Au1 O2 Pd1 (space group #194), In-on-Au substitution, substituted fraction x = 1/8 / BLYP / density of states within about 0.4 eV of the Fermi energy 0.567 states/eV per atom
H1 Sn1 Ti3 (space group #221), neutral Sn-on-Ti antisite defect, supercell of 35 atoms / BEEF-vdW / density of states within about 0.4 eV of the Fermi energy 0.920 states/eV per atom
MnFe2F8 (space group I-42m), (101) surface, 4.3 Å film / DFT-r2SCAN (remark: not the ground state) / largest local spin magnetic moment μ_spin 4.360 μ_B
As2 Ba1 Cr1 Cu1 (space group #119) / PBEsol+DMFT / calculated VBM–CBM gap 0.00 eV
Ru3Pd3Al2Ga4 (space group C2/m) / DFT-r2SCAN / mass per unit volume 9.557 g/cm³ / average nearest-neighbor distance 2.583 Å / lattice constant a 12.94 Å / b lattice parameter 4.313 Å / length of lattice vector c 5.948 Å / lattice angle β of the conventional cell 90.05 degrees
Ag2 Ba1 F2 Sr1 Te2 (space group #99), Bi-on-Te substitution (site 2 of 2), substituted fraction x = 1/8 / r²SCAN+D3(BJ)-ATM (remark: doubtful) / M_tot per cell 0.333 μ_B / largest local spin magnetic moment μ_spin 0.087 μ_B
Ge1 N2 Sr1 (space group #14), neutral N monovacancy (3-fold site), supercell size: 32 atoms, reference: pure elements / DFT-r2SCAN / defect formation enthalpy ΔH_f 2.36 eV
P2 Pd8 Sb1(100) (space group #12), slab thickness = 10.6 Å / r²SCAN+SOC (remark: doubtful: it includes the strain energy of another functional's geometry) / γ_surf 1.17 J m-2